Calculated properties

formula & case & theory & remark & result \\
\hline
F/NH-terminated β-Si3N4(0001) (6.0 F/nm², 6.0 NH/nm²) & etch step (*N)2SiF2 + H2O(g) → (*N)SiF2(OH) + *NH (H2O breaking the Si-N back bond; once the site has reacted with 1 HF; the site also has a dative bond to *NH2), A_cell = 1.50 nm² & transition-state theory on RPBE//r2SCAN+rVV10 & r2SCAN+rVV10 missed its lab check on barriers; a higher saddle may lie on the way; a lower path may exist & decadic logarithm of the barrier-crossing frequency per vacant site in s⁻¹ from the gas at 1 Torr and 25 °C -21.7; decadic logarithm of the barrier-crossing frequency per vacant site in s⁻¹ from the gas at 1 Torr and 250 °C -11.8; decadic logarithm of the barrier-crossing frequency per vacant site in s⁻¹ from the gas at 1 Torr and 600 °C -6.6 \\
amorphous SiO2 with 4.1 OH per nm² & etch step (*O)2SiF2 + SF4(g) → (*O)SiF3 + *OSF3 (SF4 breaking the Si-O back bond; once the site has reacted with 1 HF), at the Si that starts bonded to F at 1.57, F at 1.58, O at 1.59 and O at 1.61 Å, whose 1.61 Å bond breaks, 1.45 nm² cell & transition-state theory on r2SCAN+rVV10 & this method missed its lab check on barriers; a higher saddle may lie on the way; a lower path may exist; one patch of a glass that a learned potential made; one site of one small amorphous model; the surface is metastable, as it has a lower form & decadic logarithm of the barrier-crossing frequency per vacant site in s⁻¹ from the gas at 1 Torr and 25 °C -0.9; decadic logarithm of the barrier-crossing frequency per vacant site in s⁻¹ from the gas at 1 Torr and 250 °C -0.3; decadic logarithm of the barrier-crossing frequency per vacant site in s⁻¹ from the gas at 1 Torr and 600 °C 0.1; log10 of the rate constant in s⁻¹ for reaction from the adsorbed state at 25 °C 0.7; log10 of the rate constant in s⁻¹ for reaction from the adsorbed state at 250 °C 5.2; log10 of the rate constant in s⁻¹ for reaction from the adsorbed state at 600 °C 7.6 \\
(2×1)-reconstructed Si(100) carrying one Cl on every dimer atom & etch step (*Si)SiCl3 + Br(g) → *Si• + SiBrCl3(g) (Br• breaking the last Si-Si back bond; once the site has reacted with 2 Cl2), 1.18 nm² slab cell & transition-state theory on HSE06-D3(BJ)//r2SCAN+rVV10 with a CCSD(T) cluster correction & this method missed its lab check on barriers; a lower path may exist; includes the strain of a crowded layer; semilocal DFT tends to lower or remove radicals' barriers; without the halogen atom's spin-orbit coupling & common logarithm of the reaction frequency per free site in s⁻¹ at 25 °C, gas supplied at 1 Torr -6.7; common logarithm of the reaction frequency per free site in s⁻¹ at 250 °C, gas supplied at 1 Torr -2.0; common logarithm of the reaction frequency per free site in s⁻¹ at 600 °C, gas supplied at 1 Torr 0.6 \\
F/Ge(100)-(2×1) with F-Ge-Ge-F dimers & etch step (*Ge)2(*GeF)GeF + NH3(g) → (*Ge)2(*GeF)Ge(NH2) + HF(g) (NH3 replacing F), A_cell = 1.28 nm² & transition-state theory on r2SCAN+rVV10 & this method missed its lab check on barriers; a lower path may exist; the products lie above the transition state & decadic logarithm of the barrier-crossing frequency per vacant site in s⁻¹ from the gas at 1 Torr and 600 °C 4.6; log10 of the rate constant in s⁻¹ for reaction from the adsorbed state at 25 °C 6.6; log10 of the rate constant in s⁻¹ for reaction from the adsorbed state at 250 °C 9.0; log10 of the rate constant in s⁻¹ for reaction from the adsorbed state at 600 °C 10.3 \\